{"formula": "ZB indium monoarsenide", "case": "point defect Ge_As, charge -1", "xc": "GGA-PBEsol", "remark": "the host's gap nearly or wholly closes in this functional", "radial force constant kr between Ge and each of its 4 nearest In neighbours [eV/Å²]": 6.5}